compound & symmetry & theory & result \\
\hline
C12H16Cl2N4Ni & P21/c & r2SCAN+rVV10 & Cl quadrupolar coupling magnitude 12.7 MHz; highest nuclear quadrupole resonance frequency of chlorine 6.34 MHz \\
Bi1 Mn2 O6 Sr1 & I4mm & r2SCAN+U & Bi quadrupolar coupling magnitude 285 MHz; highest nuclear quadrupole resonance frequency of bismuth 47.5 MHz; zz component of the Mn electric-field-gradient tensor in its principal axis system 0.74 ×10²¹ V/m²; EFG asymmetry parameter η at the Mn site 0.56; Mn quadrupolar coupling magnitude 5.93 MHz; highest nuclear quadrupole resonance frequency of manganese 1.69 MHz \\
Mg2 N4 Ta1 Ti1 & P2/m & r²SCAN & Ta quadrupolar coupling magnitude 405 MHz; highest nuclear quadrupole resonance frequency of tantalum 81.6 MHz \\
Cu2MnCr3Se8 & R-3m & r²SCAN & Mn quadrupolar coupling magnitude 3.60 MHz; highest nuclear quadrupole resonance frequency of manganese 1.08 MHz; zz component of the Cr electric-field-gradient tensor in its principal axis system -0.85 ×10²¹ V/m²; EFG asymmetry parameter η at the Cr site 0.58; Cr quadrupolar coupling magnitude 3.08 MHz; highest nuclear quadrupole resonance frequency of chromium 1.62 MHz \\